{"compound": "orthorhombic barium indium phosphide (BaInP)", "space_group": "Pnma", "system": "Sb_P defect, substitution level 1/8", "method": "PET-OMat-S (machine-learned potential)", "ΔE_sub [eV]": 0.32}
{"compound": "rhombohedral MnIn₂GeO₆", "space_group": "R3", "method": "HSE06", "remark": "doubtful", "calculated width of the largest electronic gap close to EF [eV]": 1.826}